Computed values

formula, space group, theory, result
trigonal ZrSn2O6, "P-31m, no. 162", DFT-r2SCAN, ion-clamped dielectric constant 4.33; minimum optical phonon frequency at q = 0 106 cm-1; highest zone-centre vibrational frequency including the LO shift 714 cm-1; average frequency ω_avg of the polar lattice vibrations 266 cm-1
PbZrO4, I41/a, DFT-r2SCAN, ion-clamped dielectric constant 6.04; minimum optical phonon frequency at q = 0 14 cm-1; highest zone-centre vibrational frequency including the LO shift 658 cm-1